| Crystal | Case | Theory | Remark | E$_{t}$ − E$_{v}$ (-2/-3), In$_{0.5}$Ga$_{0.5}$As [eV] |
|---|---|---|---|---|
| Ga vacancy near the interface of an Al$_{2}$O$_{3}$ layer on an In$_{0.5}$Ga$_{0.5}$As(110) substrate | d = 5.0 Å from interface 1 on the In$_{0.5}$Ga$_{0.5}$As side, upper In$_{0.5}$Ga$_{0.5}$As (110) face contacting Al$_{2}$O$_{3}$, 4×As coordination | HISS | one site in one model; a metastable level in HSE06; includes a wider rearrangement of the stack; not converged with the cell's size; the same calculation in HSE06 missed its lab check | 0.57 |